Calculated properties

compound & symmetry & case & theory & work function φ [eV] \\
\hline
HoCoNi2Be2 & Cmmm & (131) surface & r²SCAN & 4.07 \\
(001) tetragonal ErHf2Os3 surface & P4/mmm, no. 123 & - & r²SCAN & 2.39 \\
(111) orthorhombic ScRh4Si2 surface & Pnma, no. 62 & - & r²SCAN & 4.03 \\
Hf2SiB & I41md & (110) surface & r²SCAN & 4.20 \\
Lu2Nb4Ga3C3 & Cmcm & (010) surface & r²SCAN & 4.03 \\
(111) orthorhombic Zr3P surface & Pnma, no. 62 & - & r²SCAN & 3.22 \\
Lu2Hf4Ga3N3 & Cmcm & (310) surface & r²SCAN & 3.71 \\
(10-10) hexagonal Pa2HfSiN2 surface & P63/mmc, no. 194 & - & r²SCAN & 2.69 \\
(001) tetragonal Mg2Pd8P surface & P4/mmm, no. 123 & - & r²SCAN & 5.14 \\
(11-23) rhombohedral NbW9 surface & R-3m, no. 166 & - & r²SCAN & 4.32 \\
(111) tetragonal Hf4Ga2N surface & P4/mmm, no. 123 & - & r²SCAN & 3.48 \\
(103) tetragonal Zr3Ru surface & P4/mmm, no. 123 & - & r²SCAN & 3.80 \\